Compound & Space group & Method & Magnetocrystalline anisotropy constant [MJ/m³] & Anisotropy energy E_ani [meV per magnetic atom] \\
\hline
tetragonal FeNi15Zn4 & P4/mmm & r2SCAN + spin-orbit coupling & -0.21 & -0.018 \\
orthorhombic CaYNiS3 & Cmcm & r2SCAN + spin-orbit coupling & 1.03 & 0.79 \\